DFT results

Within r2SCAN, the (100) surface plane of tetragonal Li1 O8 Sm1 W2 (No. 82) is found to have a surface energy of 0.89 J m⁻².